1. amorphous Ga-Zn oxide (Ga:Zn = 5:1), Ga atom (bonded to 4 O; 3.28 Å from the defect) at an O vacancy (charge 0; the missing O was bonded to 2 Ga and 1 Zn; nearest metals Ga at 1.2 Å, Ga at 1.6 Å, Zn at 2.5 Å, Ga at 3.1 Å and Ga at 3.3 Å): LAK on r2SCAN geometries (remark: such values missed their lab check; a learned potential made the glass) quadrupole coupling C_Q of ⁷¹Ga 17.0 MHz
2. amorphous oxide with a metal composition of In:Ga:Zn = 1:4:1, Ga atom (bonded to 5 O; 2.70 Å from the defect) at an O vacancy holding two H (charge +2; as one H on metal and a hydroxyl; the missing O was bonded to 3 Ga; nearest metals Ga at 1.5 Å, Zn at 2.9 Å, Ga at 3.0 Å, Ga at 3.0 Å and Ga at 3.0 Å): HSE06 on r2SCAN geometries (remark: such values missed their lab check; a learned potential made the glass; includes a lasting rearrangement of the glass) quadrupole coupling C_Q of ⁷¹Ga -9.4 MHz
3. amorphous ternary oxide containing indium and gallium in a mole ratio of 1 to 1, Ga atom (bonded to 4 O; 3.45 Å from the defect) at interstitial H (charge -1; as a hydroxyl; nearest metals Ga at 2.6 Å, In at 2.6 Å, In at 2.6 Å, Ga at 3.1 Å and In at 3.2 Å): HSE06 on r2SCAN geometries (remark: such values missed their lab check; a learned potential made the glass; it may ionize in a larger cell; metals trap two of the electrons, and in HSE06 such forms are almost never as stable as charge +1; includes a lasting rearrangement of the glass) quadrupole coupling C_Q of ⁷¹Ga -12.3 MHz
4. amorphous Ga2O3, Ga atom (bonded to 5 O; 3.25 Å from the defect) at interstitial H (charge +1; as a hydroxyl; nearest metals Ga at 2.5 Å, Ga at 2.5 Å, Ga at 2.8 Å, Ga at 2.9 Å and Ga at 3.2 Å): HSE06 on r2SCAN geometries (remark: such values missed their lab check; a learned potential made the glass; includes a lasting rearrangement of the glass) quadrupole coupling C_Q of ⁷¹Ga -9.5 MHz